Simulation summary

r²SCAN+rVV10 run on bilayer of H-MoSTe (Te-Mo-S from the bottom) on H-MoSTe (S-Mo-Te from the bottom) with its upper layer shifted 5/12 of the cell's long diagonal from AbA AbA stacking, sites lettered from the bottom, anions in capitals, AbA BcB is at 1/3 (remark: not checked against measurements) finished: relative stacking energy (AbA BcB set to zero) = 7.07 meV per unit cell, d_int (distance between the layers' facing atomic planes) = 3.786 Å, electrostatic potential offset between vacuum plateaus (top minus bottom) = -12.0 mV